HSE06 (VASP, free layers: 2, k points: 12, layers: 4) predicts that O* on Hf_ML/Nb/Hf(0001) (remark: may be unconverged) has an adsorbate-induced work function change at 1/4 ML of -0.25 eV.

the mean of r2SCAN and BEEF-vdW gives oxygen on Al(111) at -2% strain (remark: may be unconverged) an adsorbate-induced work function change at 1/4 ML of -0.10 eV.